| Crystal | Space group | System | Method | Remark | Result |
|---|---|---|---|---|---|
| OsCoP | Pnma, #62 | - | r2SCAN meta-GGA | - | formation energy -0.13 eV/atom |
| Cs$_5$Ge$_3$ | C2, #5 | - | r2SCAN meta-GGA | - | formation energy -0.21 eV/atom |
| ScCaGe | P4/nmm, #129 | - | r2SCAN meta-GGA | - | largest atomic moment 0.47 μB; magnetisation 0.16 T; size of the spin polarisation at Fermi level 98 %; lead of parallel spins over the best other order 5 meV per magnetic atom |
| FeAl(PO4)2 | C2 | - | r2SCAN+U | - | magnetic moment 0.00 μB/atom |
| Fe$_3$Mn$_2$Si$_5$ | P4/mnc, #128 | - | r2SCAN meta-GGA | - | volume 12.6 Å³/atom |
| Al$_{12}$Ti | R$\bar{3}$, #148 | (4$\bar{3}$$\bar{1}$1) facet | r2SCAN meta-GGA | on (4−3−11), next to Al and Ti | barrier to splitting gaseous N2 in r2SCAN 0.30 eV; energy of N2's fragments side by side in r2SCAN -2.95 eV |
| InNi$_2$Sc$_2$ | Cmmm, #65 | - | r2SCAN meta-GGA | - | computed band gap 0.00 eV |
| Cu$_2$Ge$_3$O$_8$ | C2/m, #12 | (0 0 1) facet | r2SCAN+U+rVV10 | - | ionization potential 7.08 eV |
| AlInLi$_2$TeSe$_3$ | Pc, #7 | Te-site Sb (SbTe) | the study of a defect (r2SCAN+rVV10, along one configuration coordinate) | - | room-temperature width of the acceptor's emission band 0.35 eV; defect's Huang-Rhys factor 9.9 |
| CaZrO3 | R-3 | - | r2SCAN meta-GGA | - | computed least direct gap 5.43 eV |
| Al$_6$ZnZr | P4/mmm, #123 | - | r2SCAN meta-GGA | - | magnetic moment 0.00 μB/atom |
| Rh$_4$LaCsAs$_4$ | P4/mmm, #123 | - | r2SCAN meta-GGA | the magnetic order is undecided | largest atomic moment 0.09 μB; magnetisation 0.02 T; size of the spin polarisation at Fermi level 31 % |